DFT results

Calculations on tetragonal rubidium palladium oxide Rb$_3$PdO$_2$ (P4$_1$2$_1$2) with DFT (r2SCAN) yield a formation enthalpy of -0.99 eV/atom.
Calculations on orthorhombic silver aluminum vanadium oxide Ag$_4$AlVO$_6$ (Pmn2$_1$) with DFT (r2SCAN) yield a formation enthalpy of -1.42 eV/atom.
With DFT (r2SCAN), we obtain for trigonal silver hexachlororhenate(IV) (P$\bar{3}$1m) an elastic shear modulus of 8 GPa and a modulus of elasticity in tension of 22 GPa.
Calculations on Cd2MnO4 (I4/mmm) with DFT (r2SCAN) yield a total magnetic moment per atom of 0.00 μB/atom.
Calculations on orthorhombic AgBSe$_2$ (Pna2$_1$) with r²SCAN+rVV10 yield a calculated E$_g$ of 2.18 eV.
Calculations on hexagonal yttrium zirconium cobalt antimonide Y$_3$Zr$_3$CoSb$_2$ (P$\bar{6}$2m) with DFT-PBEsol (remark: the magnetic order is undecided) yield a largest atomic magnetic moment of 0.16 μ_B, a spontaneous magnetization of 0.05 T and an absolute spin polarisation at the Fermi level of 8 %.
With DFT (r2SCAN), we obtain for monoclinic tungsten nitride W$_3$N$_5$ (Cm) a mean atomic volume of 11.0 Å3/atom.
Calculations on rhombohedral strontium ruthenium oxide Sr$_7$Ru$_2$O$_{12}$ (R32) with DFT (r2SCAN) yield a mean atomic volume of 15.1 Å3/atom.
With r²SCAN+rVV10, we obtain for monoclinic Ag$_2$GeRuSiS$_5$ (Cc) (spin-paired calculation) a mean atomic volume of 18.2 Å3/atom.
With r²SCAN+U, we obtain for orthorhombic Fe$_2$O$_5$As (Pnma) a bulk modulus K of 112 GPa.
Calculations on monoclinic niobium vanadium selenide NbVSe$_6$ (Pm) with r²SCAN+rVV10 yield a total magnetic moment per atom of 0.00 μB/atom.
Calculations on orthorhombic calcium manganese hafnium selenide CaMnHf$_2$Se$_6$ (Cmc2$_1$) with DFT (r2SCAN) yield a largest atomic magnetic moment of 4.28 μ_B, a spontaneous magnetization of 0.00 T and an energy gain of the FM state over the most stable alternative spin configuration of -27 meV per magnetic atom.
With DFT (r2SCAN), we obtain for the (201) surface of NbVMn6 (P4/mmm) a surface energy σ of 1.97 J/m2.
Calculations on tetragonal intermetallic FePd$_6$Au(100) surface (P4/mmm) with DFT (r2SCAN) yield a surface energy σ of 1.69 J/m2.
Calculations on orthorhombic hafnium zirconium nitride HfZr$_2$N$_4$ (Pnma) with DFT (r2SCAN) yield a formation enthalpy of -1.84 eV/atom.
Calculations on Ba3ZrO5 (P4/nmm) with DFT (r2SCAN) yield a mean atomic volume of 18.1 Å3/atom.
With DFT-PBEsol, we obtain for rhombohedral intermetallic TiMo$_6$Mn(12$\bar{3}$2) surface (R$\bar{3}$m) a surface energy σ of 3.31 J/m2.
Calculations on monoclinic mercury zinc telluride HgZn$_2$Te$_3$ (Cc) with DD-RSH-CAM with spin-orbit coupling yield a calculated DD-RSH-CAM minimum direct gap minus fundamental gap of 0.00 eV.
With r²SCAN+rVV10, we obtain for P12O25 (P21/m) a D$_{calc}$ of 2.92 g/cm^3, an E$_{hull}$ (compound itself excluded from the hull) of 10 meV/atom and a cohesion energy of 5.11 eV/atom.
With DFT (r2SCAN), we obtain for orthorhombic iron aluminum silicide Fe$_3$Al$_2$Si$_4$ (Cmcm) an elastic shear modulus of 125 GPa and a modulus of elasticity in tension of 308 GPa.
Calculations on tetragonal intermetallic Co$_6$Ir (I4/mmm) with DFT (r2SCAN) yield a largest atomic magnetic moment of 2.10 μ_B, a spontaneous magnetization of 1.75 T, an absolute spin polarisation at the Fermi level of 59 % and an energy gain of the FM state over the most stable alternative spin configuration of 52 meV per magnetic atom.
With DFT (r2SCAN), we obtain for orthorhombic ordered Ba$_{0.5}$Sr$_{0.5}$CaSi(001) surface (Pmn2$_1$) a surface energy σ of 0.65 J/m2.
Calculations on cubic potassium antimony hexafluoride (Fm$\bar{3}$m) with a learned potential, harmonic, on a structure that the potential relaxed and DFT didn't yield a wavenumber of the lowest-lying q = 0 optical phonon computed with an ML potential (negative for an unstable mode) of -19 cm^-1, an ω$_{max}$(Γ) (MLIP, no LO-TO splitting) of 674 cm^-1, a minimum phonon frequency over cell-doubling q-points with a machine-learned interatomic potential (negative values denote imaginary frequencies) of -17 cm^-1, a largest imaginary phonon frequency from a machine-learning potential (given as negative, 0 if none) of -19 cm^-1 and an upper limit of the phonon spectrum predicted by an ML potential of 710 cm^-1.
Calculations on tetragonal intermetallic Mg$_2$MnNi$_4$Sn (I4/mmm) with DFT (r2SCAN) yield a D$_{calc}$ of 6.94 g/cm^3, a cohesion energy of 3.74 eV/atom and a total DOS at the Fermi energy of 0.51 per eV per atom.